Calculated properties

Ba4Sr6PdAu [Pmmm] was studied in MACE-MPA-0 (machine-learned potential), where its E_f equals -0.3 eV/atom. Within AM05, Co1 Hf1 Ni1 Si2 [No. 66] (remark: doubtful: it includes the strain energy of another functional's geometry) is found to have an E_f of -0.8 eV/atom. NiAgPd2In2 [P3m1] was studied in RPA@r2SCAN (remark: doubtful: it includes the strain energy of another functional's geometry), where its E_f equals -0.4 eV/atom. As3 Ga5 N5 Sb3 [No. 6] was studied in HSE06 (remark: doubtful: it includes the strain energy of another functional's geometry), where its E_f equals 0.3 eV/atom. manganese disulphide [No. 136] was studied in PBEsol, where its E_f equals -0.5 eV/atom. In experiments on MnS2 (hauserite, Pa-3), the formation enthalpy is -223.8 kJ/mol (298.15 K). Ge7 Se1 Sn1 Te7 [No. 8] was studied in r2SCAN, where its E_f equals -0.1 eV/atom. Within PBEsol, Ca1 Ge1 O6 Se1 [No. 149] is found to have an E_f of -1.7 eV/atom. Bi1 Hf4 In1 [No. 65] was studied in PET-MAD-S 1.6 (machine-learned potential), where its E_f equals -0.2 eV/atom. Within optB88-vdW, Al1 Ga1 In1 Se3 [No. 8] (remark: doubtful: it includes the strain energy of another functional's geometry) is found to have an E_f of -0.6 eV/atom. Bi1 Pd5 Zn1 [No. 123] was studied in AM05 (remark: doubtful: it includes the strain energy of another functional's geometry), where its E_f equals -0.3 eV/atom. Pt5 V1 [No. 123] was studied in MS1, where its E_f equals -0.3 eV/atom. Within PBEsol, Al1 Fe1 La2 O6 [No. 225] is found to have an E_f of -2.9 eV/atom. Within LDA, Bi2 Ga1 Zr3 [No. 63] (remark: doubtful: it includes the strain energy of another functional's geometry) is found to have an E_f of -0.4 eV/atom. Within PBEsol, Ga5Al3Sb6As2 [Cm] is found to have an E_f of -0.2 eV/atom. FeIrAs [P-62m] was studied in SevenNet-0 (machine-learned potential), where its E_f equals 0.0 eV/atom. Ba1 Sr5 [No. 123] was studied in PBEsol, where its E_f equals 0.0 eV/atom.